Calculated properties

NbN (niobium(III) nitride) (Fm-3m) / r2SCAN+rVV10 / enthalpy of formation: -1.19 eV per atom; vs observed: NbN (phase not stated): formation enthalpy -236.4 kJ/mol (298.15 K)
Cr15Ta16WO88 (R3m) / r2SCAN+rVV10 / net magnetic moment μ: 0.00 Bohr magnetons per atom
Ca2PbO4 (dicalcium lead tetraoxide) (Pbam) / r2SCAN+rVV10 / shear elastic modulus: 61 GPa / Young's modulus: 156 GPa
SrAlSiH (P3m1) / r2SCAN+rVV10 / shear elastic modulus: 46 GPa / Young's modulus: 108 GPa
Sc2SiAs (Cmcm), (111) facet / r²SCAN / electron work function: 4.04 eV
SrPd5Sn3 (Cmcm), (010) facet / RPBE / electron work function: 3.78 eV
CaBi2Se4 (R-3m) / r²SCAN / splitting between the spin-up and spin-down conduction band minima: 0.00 eV / energy separation to the next conduction band at the CBM: 0.58 eV / closest approach in energy of the top valence band to the next lower band around the VBM: 0.88 eV / effective hole mass m_h* along the direction of smallest mass: 0.30 mₑ / largest principal effective mass of holes: 0.74 mₑ / magnitude of the exchange splitting of the valence band edge: 0.00 eV
Fe3In (Pm-3m) / r²SCAN / net magnetic moment μ: 1.94 Bohr magnetons per atom
Na4IrO4 (I4/m) / HSE06 / computed bandgap: 2.39 eV
Cs2PdBi2 (Cmcm) / r2SCAN+rVV10 / shear elastic modulus: 8 GPa / Young's modulus: 21 GPa
BaIn2P2 (P6_3/mmc) / HSE06 / computed minimum direct energy gap: 0.79 eV / computed E_gap with SO coupling: 0.79 eV
Cd2Zn2TeSe3 (C2), start: r²SCAN / GW (G0W0@r2SCAN) / computed bandgap: 1.99 eV